Simulation summary

formula; case; theory; remark; result
hydroxylated anatase TiO2(001) at a terminal OH coverage of 4.7 nm⁻²; "Ti atom (in C4H12N2Ti; bonded to 2 N, and to 3 O of the surface) of the adsorbed product of the step O-H* + O-Ti(NMe2)3* → (O)2Ti(NMe2)2* + HNMe2 (earlier: Ti(NMe2)4 binds at O-H and loses NMe2 as HNMe2), coverage 0.78 per nm²"; r2SCAN on r2SCAN+rVV10 geometries; "the real surface's full reconstruction is left out; the product may have lower forms"; "Bader charge of Ti (ground state) 2.16 e; Bader charge of Ti (with the core hole, counting its charge) 1.91 e; adsorbate's gain of Bader electrons with the core hole (which overstates the charge transfer) 0.61"
clean (100) surface of TiN; "surface Ti atom (bonded to 5 N, and to Sn of the adsorbate; 0.1 Å below the adsorbate-free surface's top heavy atom) beside reacted Sn(NMe2)4 (split into C6H18N3Sn (on Ti) and C2H6N (on Ti)), coverage 0.86 per nm²"; r2SCAN on r2SCAN+rVV10 geometries; other products may be lower; "Bader charge of Ti (ground state) 1.77 e; Bader charge of Ti (with the core hole, counting its charge) 1.39 e"